Computed values

[DFT (PBEsol)] Ir2Sn intermetallic (P6_3/mmc, #194), at a pressure of 10 GPa: electronic DOS in a window of about ±0.2 eV centered on the Fermi energy = 0.570 states/eV per atom
[r2SCAN+D4] Mg5Zn2O7 (C2/m), +4.5% uniaxial strain along [010], other dimensions held: directional harmonic mean hole mass ⟨1/m_h*⟩⁻¹ = 2.157 m_e
[SevenNet-l3i5+D3(BJ) (machine-learned potential)] Cs2CdZnO3 (cesium cadmium zinc oxide) (Pc, #7), +3% equibiaxial strain in (100), other strain components zero: energy relative to the unstrained structure = 13.89 meV per atom, half-trace of the in-plane stress tensor (compression negative) = 3.555 GPa
[rev-vdW-DF2] Sn2Ge2SSe3, nanosheet, biaxial strain ε_∥ = +0.5%: calculated smallest direct gap = 1.048 eV